First-principles data

Formula, Case, Functional, Result
second transition state in the aqueous cleavage of the Si-Si bond of SiH2(NH2)-SiH3 (a cluster model of silicon-rich nitride) by water, "3 further explicit waters, in pure water, associative path; at this point: Si-Si breaks", B3LYP-D4/C-PCM, length of the Si–Si bond to the leaving group 3.666 Å; unsigned wavenumber of the imaginary mode 54 cm-1
first intermediate in the aqueous cleavage of the Si-Si bond of SiH(OH)-SiH2 in the ring SiH(OH)(SiH2)5 (a cluster model of amorphous silicon) by HF2⁻, "3 further explicit waters, etchant at 1 mol/L, associative path; at this point: adduct", B3LYP-D4/C-PCM, length of the Si–Si bond to the leaving group 2.355 Å; internuclear separation R(Si–F) of the new bond 1.920 Å; angle θ between the newly formed bond and the bond to the leaving group (LG) 87 degrees
the second transition state in the aqueous cleavage of the Si-Si bond of SiF3-Si(SiH3)(GeH3)2 (a cluster model of SiGe) by OH⁻, "3 further explicit waters, etchant at 1 mol/L, associative path; at this point: Si-Si breaks", B3LYP-D4/C-PCM, length of the Si–Si bond to the leaving group 3.151 Å; unsigned wavenumber of the imaginary mode 73 cm-1
the first intermediate in the aqueous cleavage of the Si-Si bond of Si(SiH3)3-SiH3 (a cluster model of silicon) by water (helped by NH3), "3 further explicit waters, etchant at 1 mol/L, associative path; at this point: adduct", B3LYP-D4/C-PCM, length of the Si–Si bond to the leaving group 2.344 Å; internuclear separation R(Si–O) of the new bond 1.890 Å; angle θ between the newly formed bond and the bond to the leaving group (LG) 92 degrees
third intermediate in the aqueous cleavage of the Si-Si bond of SiF3-SiH3 (a cluster model of silicon) by NH2O⁻, "3 further explicit waters, etchant at 1 mol/L, associative path; at this point: adduct", B3LYP-D4/C-PCM, length of the Si–Si bond to the leaving group 2.347 Å; internuclear separation R(Si–O) of the new bond 1.658 Å; angle θ between the newly formed bond and the bond to the leaving group (LG) 124 degrees
the third transition state in the aqueous cleavage of the Si-Si bond of SiF3-SiH3 (a cluster model of silicon) by HF2⁻ with NH4⁺, "3 further explicit waters, etchant at 1 mol/L, its parts already together, associative path; at this point: Si-Si breaks and H transfer", B3LYP-D4/C-PCM, length of the Si–Si bond to the leaving group 3.194 Å; unsigned wavenumber of the imaginary mode 125 cm-1
"second intermediate of Si-Si bond cleavage by HF2⁻ in water, computed on the Si(OH)3-Si(SiH3)3 cluster model of silicon", "3 further explicit waters, etchant at 1 mol/L, associative path; at this point: with the bond broken and a new group on the center", B3LYP-D4/C-PCM, length of the Si–Si bond to the leaving group 4.102 Å; internuclear separation R(Si–F) of the new bond 1.612 Å; angle θ between the newly formed bond and the bond to the leaving group (LG) 90 degrees
the intermediate in the aqueous oxidation of the Si-Si bond of SiH(SiH3)2-SiH3 (a cluster model of silicon) by H2O2, "4 further explicit waters, etchant at 1 mol/L, multistep oxidation; at this point: with the bond whole", B3LYP-D4/C-PCM, length of the Si–Si bond to the leaving group 2.353 Å
the second intermediate in the aqueous cleavage of the Si-Si bond of Si(OH)3-Si(OH)3 (a cluster model of silicon) by HF2⁻, "3 further explicit waters, etchant at 1 mol/L, associative path; at this point: with the bond broken and a new group on the center", B3LYP-D4/C-PCM, length of the Si–Si bond to the leaving group 4.009 Å; internuclear separation R(Si–F) of the new bond 1.613 Å; angle θ between the newly formed bond and the bond to the leaving group (LG) 155 degrees
intermediate in the aqueous cleavage of the Si-Si bond of SiF3-SiH2PH2 (a cluster model of phosphorus-doped silicon) by water, "3 further explicit waters, in pure water, associative path; at this point: adduct", B3LYP-D4/C-PCM, length of the Si–Si bond to the leaving group 2.347 Å; internuclear separation R(Si–O) of the new bond 1.693 Å; angle θ between the newly formed bond and the bond to the leaving group (LG) 122 degrees
second transition state in the aqueous cleavage of the Si-Si bond of Si(SiH3)3-SiH3 (a cluster model of silicon) by acid hydrolysis with H3O⁺, "3 further explicit waters, etchant at 1 mol/L, dissociative path; at this point: Si-O forms and H transfer", B3LYP-D4/C-PCM, length of the Si–Si bond to the leaving group 3.107 Å; unsigned wavenumber of the imaginary mode 124 cm-1; silicon–oxygen separation along the forming bond 2.421 Å; angle between the incoming and leaving groups at the reaction center 67 degrees
intermediate in the aqueous cleavage of the Si-Si bond of SiF3-Si(SiH3)2GeH3 (a cluster model of SiGe) by water, "3 further explicit waters, in pure water, associative path; at this point: adduct", B3LYP-D4/C-PCM, length of the Si–Si bond to the leaving group 2.347 Å; internuclear separation R(Si–O) of the new bond 1.694 Å; angle θ between the newly formed bond and the bond to the leaving group (LG) 123 degrees
first transition state in the aqueous cleavage of the Si-Si bond of SiH3-SiH3 (a cluster model of silicon) by F⁻, "1 further explicit water, etchant at 1 mol/L, associative path; at this point: Si-F forms", B3LYP-D4/C-PCM, length of the Si–Si bond to the leaving group 2.342 Å; unsigned wavenumber of the imaginary mode 65 cm-1; silicon–fluorine separation along the forming bond 2.153 Å; angle between the incoming and leaving groups at the reaction center 78 degrees
"first transition state in the aqueous cleavage of the Si-Si bond of Si(OH)F-Si on an edge of a ten-atom cage cut from silicon and capped with H, as on a (100) face (a cluster model of silicon) by HF2⁻ with NH4⁺", "3 further explicit waters, etchant at 1 mol/L, its parts already together, associative path; at this point: Si-F forms and 2 H transfers", B3LYP-D4/C-PCM, length of the Si–Si bond to the leaving group 2.348 Å; unsigned wavenumber of the imaginary mode 122 cm-1; silicon–fluorine separation along the forming bond 2.352 Å; angle between the incoming and leaving groups at the reaction center 82 degrees
second transition state in the aqueous oxidation of the Si-Si bond of Si(SiH3)3-SiH3 (a cluster model of silicon) by H2O2 with HF, "3 further explicit waters, etchant at 1 mol/L, its parts already together, multistep oxidation; at this point: Si-Si breaks", B3LYP-D4/C-PCM, length of the Si–Si bond to the leaving group 4.057 Å; unsigned wavenumber of the imaginary mode 46 cm-1
intermediate in the aqueous cleavage of the Si-Si bond of SiH2-SiH2 in the ring SiH2(SiH2)4 (a cluster model of amorphous silicon) by water, "3 further explicit waters, in pure water, direct path with no adduct; at this point: with the bond broken and a new group on the center", B3LYP-D4/C-PCM, length of the Si–Si bond to the leaving group 4.179 Å; internuclear separation R(Si–O) of the new bond 1.676 Å; angle θ between the newly formed bond and the bond to the leaving group (LG) 44 degrees